According to HSE, the (100) surface of FeCo5Ni2 [I4/mmm] (5.2 Å film) has a maximum spin magnetic moment on a single atom of 3.367 μB.
According to r2SCAN+D3(BJ)-ATM, a sheet of Mo2S3Te [C2/m] (3 layers) (remark: doubtful) has an EA of 3.77 eV.
According to PET-OMat-S (machine-learned potential), Ni3PdPtFe5 [Amm2] (remark: without LO-TO splitting) has a top zone-centre optical mode of 261 cm-1.
At the r²SCAN level, the point defect Ni_Mg^{×} in CuNiScMg [F-43m] (32 atoms per supercell) shows an average outward relaxation of the first-neighbor shell around the defect of -0.113 angstrom and a largest atomic shift in the host crystal of 0.135 angstrom.
At the r2SCAN+SOC level, the (100) facet of AgMo5 [P2/m] (10.7-Å-thick slab) (remark: doubtful: it includes the strain energy of another functional's geometry) shows a surface formation energy of 2.84 J/m^2.
At the r²SCAN level, the point defect V_Pd^{×} in Ga3PdSr3 [P-1] (28 atoms per supercell) shows a density of states N(E) averaged over approximately EF ± 0.4 eV of 0.660 states/eV per atom.
At the DFT-LDA level, Cu4MgCaSi2Se6Te2 [Cm] (remark: doubtful: it includes the strain energy of another functional's geometry) shows a mixing enthalpy with respect to Cm MgCu2SiSe3Te and Cm CaCu2SiSe3Te of 8.563 meV per atom.
At the r²SCAN level, the (100) facet of BeCsF3 [P2_12_12_1] (4.8-Å-thick slab) shows an E_vac − E_VBM of 7.74 eV.
According to r2SCAN+rVV10, the (100) facet of ZnMgO2 [P4/nmm] (7.5-Å-thick slab) has a surface formation energy of 2.31 J/m^2.
At the EV93 level, Al substituting for Ga (next to 11 Co and 1 Ga) in Co13Ga3 [Amm2] (1 in 6) shows a density of states N(E) averaged over approximately EF ± 0.4 eV of 1.042 states/eV per atom, a spin polarization P close to the Fermi level of -65.10 %, a M_tot per cell of 36.75 μB and a maximum spin magnetic moment on a single atom of 1.704 μB.
According to PET-OMAD-S (machine-learned potential), MgPdAu6 [I4/mmm] has a formation energy from the elements of -0.26 eV/atom.
At the WC level, the point defect Hf_Zr in Au4Ti3Zr [P4mm] (1-in-4 replacement) shows a density of states N(E) averaged over approximately EF ± 0.4 eV of 0.610 states/eV per atom.